interstitial B at the (111) twin boundary in MnP-type NiSi (one solute atom per 1.14 nm²) was studied in PBEsol (remark: not checked against measurements), where its segregation energy of the most favorable segregation site, with respect to an interstitial site in bulk NiSi (negative for binding) equals -1.73 eV.
Within transition-state theory on HSE06-D3(BJ)//r²SCAN+rVV10, bis(ethylcyclopentadienyl)ruthenium adsorbed on a full inhibitor layer of butylphosphonic acid (bound by BuPO3H2 + OH* → PC4H10O3* + H2O; 3.3 per nm²), less one molecule per cell, on amorphous HfO2 with 6.7 OH/nm² (lateral cell area 1.19 nm², under 10 Pa of gas) (remark: not checked against measurements; one patch of a glass that a learned potential made; with estimated vibrations) is found to have a log₁₀ of the equilibrium fractional surface coverage of the undissociated molecule at 250 °C, reactions excluded of -1.1.
Within transition-state theory on rev-vdW-DF2//r²SCAN+rVV10, hexanethiol adsorbed on amorphous SiO2 with 4.1 OH per nm² (1.45 nm² cell) (remark: not checked against measurements; one patch of a glass that a learned potential made; the slab has a lower form) is found to have an Arrhenius parameter E_a of molecular desorption at 250 °C of 0.87 eV, a log10(k_des/s⁻¹) for molecular desorption at 150 °C of 7.5, a log10(k_des/s⁻¹) for molecular desorption at 250 °C of 9.6, a log10(k_des/s⁻¹) for molecular desorption at 350 °C of 10.9 and a log10(k_des/s⁻¹) for molecular desorption at 450 °C of 11.8.
H loss from cyclo[CH2CH2CH2CH2CH2CH2CH2CH2]* to the surface, giving cyclo[CH2CH2CH2CH2CH2CH2CH2CH]* + H*, on Rh(211) was studied in r²SCAN+rVV10//rev-vdW-DF2 (remark: the same calculation in rev-vdW-DF2 missed its lab check; the slab's lower magnetic state isn't used), where its E_TS − E_IS, with the adsorbed reactant as initial state equals 0.51 eV and its E_TS − E(gas-phase reactant) equals -0.76 eV.
Within r²SCAN+rVV10, single Al atom on free-standing monolayer 1H-MoSe2 with a V_MoSe6 vacancy complex (one Mo and its six Se neighbours missing) (remark: this method missed its lab check; the empty opening is metastable) is found to have an E_sheet + E_free atom − E_sheet+atom at the most stable site of 6.17 eV, an energy relative to bulk Al at its deepest site of -2.44 eV and an energy at the most stable site relative to an adatom on the pristine sheet of -4.81 eV.
The H-vacancy pair (H(i)–v(O)) in HfZrO4 (space group Pc, monoclinic) (polar orthorhombic phase, Hf and Zr in alternate (001) planes, charge -2, spin 1/2, on the O site with 1 Hf and 2 Zr at a mean 2.11 Å, about C1 symmetry, nucleus: Zr with 1 H at 2.10 Å and 6 O at 2.10 to 2.75 Å, 3.17 Å from the atom with the most spin) was studied in DD-PBE0 on HSE06 geometries (remark: not checked against measurements), where its ⁹¹Zr nuclear quadrupole coupling constant (NQCC) equals 27.3 MHz.
Rb2Zn5Sb4 (space group Cmcm, orthorhombic) (r2SCAN cell and atomic positions, with c > a > b) was studied in r²SCAN+SOC + Boltzmann transport with a constant mean free path (remark: the same calculation in r2SCAN missed its lab check; without dispersion, so weakly bound layers or chains may lie too far apart; its Fermi surface is small, so slight doping could change this greatly; it has a gap, or nearly one, in some functional, so may be no metal; a component's sign depends on the scattering that is assumed; so anisotropic that a polycrystal's value can lie far from the mean), where its low-field ordinary Hall constant at 295 K for a field applied along the a direction (positive if hole-like) equals -38.1 ×10⁻¹⁰ m³/C, its weak-field ordinary Hall coefficient at 295 K with the magnetic field along the b axis equals -201 ×10⁻¹⁰ m³/C, its low-field ordinary R_H (295 K, H ∥ c) equals 155 ×10⁻¹⁰ m³/C and its orientation-averaged normal Hall coefficient at 295 K (low field, negative for n-type conduction) equals -28.2 ×10⁻¹⁰ m³/C.
the gas-phase reaction Ta(NEt)(OtBu)3 → Ta(NEt)(OH)(OtBu)2 + Me2C=CH2 was studied in PBE0-D3(BJ) (remark: not checked against measurements), where its ΔrH(298 K) equals 81.0 kJ/mol and its reaction entropy ΔS_r (298 K, 1 bar) equals 189 J/(mol K).